DFT results

formula	space group	method	volume per atom [Å³/atom]
Cu3AgHg2Sn2Te8	C2	DFT (PBEsol)	30.3
TiSnO4	I41md	hybrid DFT (HSE06)	11.2